{"formula": "InGaZnO4 (IGZO)", "case": "neutral missing O atom (on the site with bonds of Ga 1.89, Ga 1.89, Zn 2.00, Zn 2.34 Å), ordered crystalline, neutral charge state", "xc": "CCSD(T) embedded in RPA+", "remark": "this method missed its lab check", "formation energy (against half a free O2 molecule) [eV]": 5.12}
{"formula": "LiCl (lithium chloride)", "case": "neutral missing Cl atom, rock-salt, neutral charge state, unpaired electrons: 1", "xc": "hybrid DFT (HSE06)", "remark": "this method missed its lab check", "formation energy (against half a free Cl2 molecule) [eV]": 4.73}
{"formula": "La2O3 (lanthanum oxide)", "case": "neutral missing O atom (on the site with bonds of La 2.73, La 2.73, La 2.73, La 2.73, La 2.73, La 2.73 Å), hexagonal, neutral charge state", "xc": "RPA+ on r2SCAN's orbitals", "remark": "this method missed its lab check", "formation energy (against half a free O2 molecule) [eV]": 6.68}
{"formula": "Sc2O3", "case": "neutral O vacancy, bixbyite, charge 0", "xc": "hybrid DFT (HSE06)", "remark": "this method missed its lab check", "formation energy (against half a free O2 molecule) [eV]": 6.74}
{"formula": "YOF (yttrium oxyfluoride)", "case": "neutral missing O atom, rhombohedral, neutral charge state", "xc": "CCSD(T) embedded in RPA+", "remark": "this method missed its lab check", "formation energy (against half a free O2 molecule) [eV]": 7.58}
{"formula": "BaO (barium oxide)", "case": "Schottky pair, rock-salt", "xc": "hybrid DFT (HSE06)", "remark": "not checked against measurements", "formation energy (far apart and fully charged) [eV]": 2.81}
{"formula": "RbBr (rubidium bromide)", "case": "Schottky pair, rock-salt", "xc": "hybrid DFT (HSE06)", "formation energy (far apart and fully charged) [eV]": 1.94}
{"formula": "NaI (sodium iodide)", "case": "Schottky pair, rock-salt", "xc": "hybrid DFT (HSE06)", "formation energy (far apart and fully charged) [eV]": 1.48}
{"formula": "CaF2", "case": "neutral F vacancy, fluorite-type, charge 0, unpaired electrons: 1", "xc": "RPA+ on r2SCAN's orbitals", "remark": "not checked against measurements", "formation energy (against half a free F2 molecule) [eV]": 7.12}
{"formula": "NaCl", "case": "Schottky pair, rock-salt", "xc": "hybrid DFT (HSE06)", "formation energy (far apart and fully charged) [eV]": 2.04}
{"formula": "LiI (lithium iodide)", "case": "Schottky pair, rock-salt", "xc": "RPA+ on r2SCAN's orbitals", "formation energy (far apart and fully charged) [eV]": 1.10}
{"formula": "KCl", "case": "Schottky pair, rock-salt", "xc": "RPA+ on r2SCAN's orbitals", "formation energy (far apart and fully charged) [eV]": 2.47}